formula; symmetry; method; density [g/cm³]; mean distance to the nearest neighbour [Å]; lattice constant a [Å]; lattice constant b [Å]; lattice constant c [Å]; mean distance from Se to its 6 nearest neighbours [Å]
CaMg₂CdTe₃Se; Immm, orthorhombic; DFT-PBEsol; 5.210; 2.844; 5.885; 6.035; 11.89; 2.903